Computed values

According to r²SCAN, Fe2ReAl (P4/mmm) has a magnetic moment per atom of 0.00 μB/atom.